Relaxed structures from a DFT study of In on Ge's site next to S on Ge's site in Ge (Fd-3m); at the measured lattice

They can include metastable forms, forms that only their symmetry keeps from distorting, and reference structures, such as a clean host or a free molecule. Many lattices were held, and may come from another functional. Learned potentials proposed many of the starting structures, and made any amorphous part.

A supercell with the defect (214 Ge, 1 In and 1 S atoms, net moment 1 μB), relaxed in HSE06:
216
Lattice="-16.9712 0.0001 0 -0.0001 16.9732 0 0 0 -16.9735" pbc="T T T"
Ge -16.265 0.699 -16.263
Ge -10.61 0.704 -16.267
Ge -4.952 0.71 -16.271
Ge -13.434 3.528 -16.268
Ge -7.779 3.536 -16.268
Ge -2.122 3.532 -16.266
Ge -16.26 6.331 -16.301
Ge -10.604 6.363 -16.271
Ge -4.949 6.366 -16.268
Ge -13.432 9.193 -16.27
Ge -7.783 9.193 -16.266
Ge -2.12 9.194 -16.267
Ge -10.615 12.022 -16.263
Ge -4.984 12.027 -16.301
Ge -13.442 14.845 -16.26
Ge -7.787 14.854 -16.268
Ge -2.122 14.856 -16.27
Ge -16.273 12.013 -16.247
Ge -12.022 2.116 -14.852
Ge -6.366 2.122 -14.856
Ge -0.706 2.119 -14.855
Ge -14.843 4.946 -14.858
Ge -9.193 4.949 -14.856
Ge -3.539 4.953 -14.853
Ge -12.016 7.776 -14.858
Ge -6.362 7.776 -14.853
Ge -0.681 7.75 -14.901
Ge -9.196 10.609 -14.855
Ge -3.565 10.635 -14.901
Ge -6.369 13.444 -14.858
Ge -9.199 16.265 -14.852
Ge -3.539 16.271 -14.858
Ge -14.855 10.583 -14.846
Ge -12.033 13.43 -14.845
Ge -0.733 13.433 -14.847
Ge -14.857 16.254 -14.845
Ge -2.088 6.36 -13.457
Ge -16.23 9.093 -13.472
Ge -4.957 9.228 -13.458
Ge -2.222 12.058 -13.473
Ge -13.439 0.699 -13.436
Ge -7.791 0.714 -13.44
Ge -2.122 0.704 -13.438
Ge -16.258 3.528 -13.444
Ge -10.6 3.524 -13.439
Ge -4.95 3.533 -13.44
Ge -13.401 6.331 -13.442
Ge -7.782 6.365 -13.44
Ge -10.61 9.193 -13.438
Ge -13.455 12.013 -13.428
Ge -7.787 12.029 -13.444
Ge -16.273 14.833 -13.428
Ge -10.616 14.849 -13.436
Ge -4.984 14.886 -13.442
Ge -3.584 7.732 -12.084
Ge -14.847 2.119 -12.024
Ge -9.191 2.123 -12.023
Ge -3.536 2.119 -12.026
Ge -12.002 4.93 -12.022
Ge -6.368 4.947 -12.033
Ge -0.703 4.937 -12.027
Ge -14.8 7.75 -12.049
Ge -9.196 7.779 -12.026
Ge -12.021 10.61 -12.025
Ge -6.379 10.613 -12.027
In -0.732 10.583 -11.998
Ge -14.855 13.432 -11.997
Ge -9.196 13.44 -12.024
Ge -3.565 13.486 -12.05
Ge -12.017 16.27 -12.02
Ge -6.385 16.285 -12.022
Ge -0.705 16.266 -12.025
Ge -16.263 0.704 -10.607
Ge -10.605 0.709 -10.606
Ge -4.953 0.707 -10.608
Ge -13.435 3.53 -10.607
Ge -7.779 3.535 -10.607
Ge -2.121 3.527 -10.609
Ge -16.242 6.358 -10.642
Ge -10.607 6.362 -10.608
Ge -4.963 6.352 -10.601
Ge -13.435 9.195 -10.609
Ge -7.787 9.195 -10.609
Ge -10.61 12.024 -10.608
Ge -4.958 12.044 -10.643
Ge -13.432 14.855 -10.608
Ge -7.784 14.852 -10.608
Ge -2.121 14.852 -10.609
S -2.262 9.055 -10.472
Ge -16.23 12.057 -10.507
Ge -12.016 2.125 -9.193
Ge -6.363 2.124 -9.195
Ge -0.704 2.119 -9.193
Ge -3.532 4.945 -9.198
Ge -14.847 4.952 -9.191
Ge -9.191 4.952 -9.194
Ge -12.02 7.782 -9.197
Ge -6.371 7.783 -9.198
Ge -14.8 10.634 -9.165
Ge -9.195 10.612 -9.193
Ge -12.016 13.443 -9.191
Ge -6.362 13.439 -9.191
Ge -0.681 13.487 -9.165
Ge -14.844 16.271 -9.191
Ge -9.19 16.271 -9.193
Ge -3.533 16.268 -9.197
Ge -0.644 7.729 -9.146
Ge -3.586 10.67 -9.147
Ge -13.431 0.71 -7.778
Ge -7.778 0.709 -7.778
Ge -2.122 0.707 -7.776
Ge -16.262 3.533 -7.779
Ge -10.606 3.537 -7.778
Ge -4.952 3.536 -7.777
Ge -13.433 6.366 -7.78
Ge -7.779 6.363 -7.777
Ge -2.129 6.352 -7.767
Ge -16.243 9.227 -7.773
Ge -10.607 9.193 -7.776
Ge -4.963 9.186 -7.767
Ge -7.782 12.025 -7.779
Ge -2.088 12.043 -7.774
Ge -10.604 14.856 -7.778
Ge -4.949 14.853 -7.781
Ge -13.401 12.027 -7.745
Ge -16.26 14.886 -7.746
Ge -14.846 2.122 -6.363
Ge -9.191 2.123 -6.366
Ge -3.535 2.124 -6.367
Ge -0.698 4.947 -6.361
Ge -12.019 4.952 -6.366
Ge -6.363 4.951 -6.366
Ge -14.848 7.776 -6.367
Ge -9.19 7.78 -6.367
Ge -3.532 7.784 -6.36
Ge -6.368 10.618 -6.361
Ge -0.704 10.611 -6.352
Ge -14.843 13.444 -6.36
Ge -9.193 13.441 -6.363
Ge -3.539 13.438 -6.368
Ge -12.02 16.268 -6.363
Ge -6.363 16.268 -6.366
Ge -12.002 10.608 -6.344
Ge -0.708 16.285 -6.345
Ge -4.951 0.709 -4.951
Ge -13.434 3.535 -4.95
Ge -10.606 6.364 -4.951
Ge -4.952 6.363 -4.951
Ge -7.779 9.193 -4.95
Ge -7.779 14.854 -4.95
Ge -16.262 0.714 -4.939
Ge -10.607 0.707 -4.949
Ge -7.78 3.535 -4.949
Ge -2.122 3.535 -4.95
Ge -16.262 6.365 -4.948
Ge -13.436 9.193 -4.945
Ge -2.121 9.195 -4.942
Ge -16.258 12.029 -4.944
Ge -10.6 12.025 -4.939
Ge -4.95 12.025 -4.948
Ge -13.434 14.854 -4.943
Ge -2.123 14.851 -4.946
Ge -12.02 2.121 -3.535
Ge -6.363 2.123 -3.538
Ge -0.708 2.123 -3.537
Ge -14.846 4.949 -3.536
Ge -9.191 4.951 -3.538
Ge -3.535 4.952 -3.539
Ge -12.017 7.779 -3.539
Ge -6.362 7.78 -3.539
Ge -0.704 7.778 -3.533
Ge -14.847 10.61 -3.533
Ge -9.192 10.608 -3.537
Ge -3.536 10.612 -3.533
Ge -12.022 13.438 -3.53
Ge -6.367 13.441 -3.536
Ge -0.706 13.44 -3.533
Ge -14.849 16.265 -3.53
Ge -9.194 16.267 -3.535
Ge -3.536 16.27 -3.539
Ge -13.435 0.704 -2.118
Ge -7.78 0.707 -2.122
Ge -2.123 0.709 -2.123
Ge -16.262 3.524 -2.128
Ge -10.607 3.535 -2.122
Ge -4.951 3.537 -2.123
Ge -13.431 6.363 -2.125
Ge -7.778 6.364 -2.123
Ge -2.122 6.362 -2.122
Ge -16.263 9.193 -2.119
Ge -10.605 9.192 -2.123
Ge -4.953 9.193 -2.122
Ge -13.439 12.021 -2.114
Ge -7.791 12.025 -2.129
Ge -2.122 12.024 -2.119
Ge -16.265 14.848 -2.114
Ge -10.611 14.852 -2.118
Ge -4.952 14.856 -2.125
Ge -14.849 2.116 -0.707
Ge -9.193 2.121 -0.708
Ge -3.536 2.125 -0.712
Ge -12.02 4.949 -0.709
Ge -0.708 4.93 -0.727
Ge -6.363 4.951 -0.709
Ge -14.844 7.776 -0.712
Ge -9.189 7.779 -0.712
Ge -3.533 7.782 -0.709
Ge -12.017 10.605 -0.711
Ge -6.385 10.608 -0.727
Ge -0.705 10.61 -0.707
Ge -14.857 13.43 -0.696
Ge -9.199 13.438 -0.707
Ge -3.539 13.443 -0.712
Ge -12.025 16.262 -0.703
Ge -6.367 16.268 -0.709
Ge -0.71 16.27 -0.712
